Computed values

When rhombohedral ordered Zn0.5Hg0.5Te (No. 160) (-1% biaxial strain in the (0001) plane) is calculated with Stillinger-Weber (force field) (remark: without LO-TO splitting), the highest zone-center phonon frequency is 268 cm-1. When cubic Sr2TiBiO6 (No. 225) is calculated with PET-OMat-S (machine-learned potential), the volume is 14.4 Å³/atom.